Simulation summary

Crystal  System  Functional  Remark  Segregation energy from its most stable site in bulk Mo (negative if bound) [eV]
C interstitial at the asymmetric Σ17 (1 -5 5)/(-7 -1 1) grain boundary in bcc Mo (misorientation 61.9°)  site 48 of 64, sorted from most to least stable with an ML potential, 0.71 solute atoms nm⁻²  r2SCAN  not checked against measurements  -0.47